Within HSE06 + SOC, tetragonal Ga2SnTe (space group I-42d) is found to have an intrinsic Seebeck coefficient at room temperature of -740 μV/K, an intrinsic Seebeck coefficient at 600 K of -369 μV/K and an intrinsic Seebeck coefficient at 900 K of -278 μV/K.